Calculated properties

Calculations on rhombohedral KNa11Rh6F36 in R3 with r2SCAN (remark: the magnetic order is undecided) yield a magnetization M of 0.00 Bohr magnetons per atom.
Calculations on monoclinic Ga3Al5O12 in C2/c with HSE06 yield a magnetization M of 0.00 Bohr magnetons per atom.
With r2SCAN+rVV10, we obtain for cubic Ba4TiBi4 in P-43n a magnetization M of 0.00 Bohr magnetons per atom.
With PBEsol, we obtain for monoclinic TcPd6Au in C2/m a magnetization M of 0.00 Bohr magnetons per atom.
Calculations on ZnGa2SnN4 in Cmc21 with r2SCAN yield a magnetization M of 0.00 Bohr magnetons per atom.
With r2SCAN, we obtain for monoclinic SrPt4P6 in P21/c a magnetization M of 0.00 Bohr magnetons per atom.
With r2SCAN+rVV10, we obtain for orthorhombic CsLiMg2Te3 in P2221 a magnetization M of 0.00 Bohr magnetons per atom.
With r2SCAN+rVV10, we obtain for monoclinic TlAsO2 in P21/c a magnetization M of 0.00 Bohr magnetons per atom.
With r2SCAN0, we obtain for NiAl16Hf7O40 in P1 a magnetization M of 0.06 Bohr magnetons per atom.
With r2SCAN, we obtain for Co2GaN3 in Imm2 a magnetization M of 0.00 Bohr magnetons per atom.
Calculations on orthorhombic CaAlSnN3 in Pmn21 with HSE06 yield a magnetization M of 0.00 Bohr magnetons per atom.
With r2SCAN+rVV10, we obtain for RbNaSr2Ir6Si6 in P4mm a magnetization M of 0.00 Bohr magnetons per atom.